Computed values

| Compound | System | Method | Remark | Result |
|---|---|---|---|---|
| SrTiO3/SrSnO3 superlattice (perovskite structure, (001) orientation) | period of 1 + 1 cation layers, stress-free P1 structure, a ≤ b in pseudocubic notation | PBEsol on r²SCAN+rVV10 geometries | not checked against measurements; its symmetry isn't settled | average a-axis dynamical effective charge of tin 4.24 e; average Born effective charge of Sn along the b axis 4.24 e; mean cc component of the Born effective charge tensor of Sn 5.16 e; average a-axis dynamical effective charge of oxygen -2.66 e; average Born effective charge of O along the b axis -2.67 e; mean cc component of the Born effective charge tensor of O -2.69 e |
| 8-formula-unit anatase TiO2 supercell with 7 Sn substituted for Ti | single SQS, zero stress, space group P-42m, ideal anatase axes with a ≤ b | PBEsol on r²SCAN+rVV10 geometries | not checked against measurements | average a-axis dynamical effective charge of tin 4.24 e; average Born effective charge of Sn along the b axis 4.24 e; mean cc component of the Born effective charge tensor of Sn 4.24 e; average a-axis dynamical effective charge of titanium 5.30 e; average Born effective charge of Ti along the b axis 5.30 e; mean cc component of the Born effective charge tensor of Ti 4.65 e |